{"formula": "Y3AlO", "sg": "Pm-3m", "case": "element: O, hole: whole", "xc": "r2SCAN", "energy of the first peak relative to the first inflection point [eV]": 0.5}
{"formula": "Ba₂GdCu₃O₆", "sg": "P4/mmm, No. 123", "xc": "r2SCAN", "energy of the first peak relative to the first inflection point [eV]": 1.2}